{"compound": "LaWB4", "space_group": "Pbam", "system": "(110) surface", "method": "r²SCAN", "surface energy [J/m²]": 2.1}
{"compound": "ScGeAsTe4", "space_group": "Pnma", "method": "r²SCAN", "density [g/cm³]": 5.38, "energy above competing phases [meV/atom]": 41, "cohesive energy [eV/atom]": 3.33}
{"compound": "O6Pt2Zr", "space_group": "P-31m", "system": "temperature: 300, grain: 50", "method": "Boltzmann equation in PET-MAD, on a structure that the potential relaxed and DFT didn't", "mean lattice thermal conductivity in grains of 50 nm at 300 K by the Boltzmann equation in a learned potential [W/(m K)]": 10.67}
{"compound": "Ba2CoO6Sr", "space_group": "P-1", "method": "r²SCAN+U", "shear modulus [GPa]": 31, "Young's modulus [GPa]": 79}
{"compound": "O4SbSc", "space_group": "Pnc2", "method": "r²SCAN", "lattice thermal conductivity along a at 300 K by the Boltzmann equation in r2SCAN [W/(m K)]": 17.66, "lattice thermal conductivity along b at 300 K by the Boltzmann equation in r2SCAN [W/(m K)]": 19.66, "lattice thermal conductivity along c at 300 K by the Boltzmann equation in r2SCAN [W/(m K)]": 19.13, "free path beyond which half of the heat is carried at 300 K by the Boltzmann equation in r2SCAN [nm]": 72.6, "mean lattice thermal conductivity with one isotope of each element at 300 K by the Boltzmann equation in r2SCAN [W/(m K)]": 18.90, "share of the heat-carrying phonons' scattering that is by four-phonon collisions at 300 K by the Boltzmann equation in r2SCAN [%]": 2.1}
{"compound": "Ca2GePbTe4", "space_group": "Pm", "method": "G₀W₀@r²SCAN (with r²SCAN's spin-orbit coupling added)", "calculated least direct gap by G0W0 with spin-orbit coupling [eV]": 1.04, "calculated excess of the least direct gap over the band gap by G0W0 with spin-orbit coupling [eV]": 0.00}
{"compound": "Cu3Ni (111) surface", "space_group": "Pm-3m", "system": "NSP calculation", "method": "r²SCAN", "surface energy [J/m²]": 1.7}
{"compound": "La2Ni2O5", "space_group": "C2/c", "method": "r²SCAN+U", "volume [Å³ per atom]": 13}